First-principles data

SnHfS2Se2, atomically thin sheet
functional: r2SCAN
formation energy: -1.01 eV/atom

Sn2CdSeTe2 (space group No. 156)
functional: PBEsol
formation energy: -0.32 eV/atom

ferroelectric orthorhombic HfO2
functional: SCAN
remark: doubtful: it includes the strain energy of another functional's geometry
formation energy: -3.90 eV/atom
experiment: HfO2 (monoclinic, P21/c): formation enthalpy = -1144 kJ/mol, or -3.953 eV/atom

TiCu3Al8 (space group C222)
functional: PET-OMat-S (machine-learned potential)
formation energy: -0.05 eV/atom